Simulation summary

Compound; Space group; Theory; Result
PbCaS2; R-3m; TM; m_h* (harmonic average over directions) 0.348 m_e
AuAlSe2; No. 84; PBEsol; "m_h* (harmonic average over directions) 0.585 m_e; Voigt–Reuss–Hill shear modulus 6.98 GPa; E_VRH 18.00 GPa; single-crystal elastic constant C11 17.14 GPa; single-crystal elastic constant C12 9.67 GPa"
ordered Zn0.25Cd0.75Te; No. 156; PBEsol; "m_h* (harmonic average over directions) 0.170 m_e; Voigt–Reuss–Hill shear modulus 15.17 GPa; E_VRH 40.66 GPa; single-crystal elastic constant C11 62.59 GPa; single-crystal elastic constant C12 33.60 GPa"
BaZn2P2; No. 164; rev-vdW-DF2; m_h* (harmonic average over directions) 0.184 m_e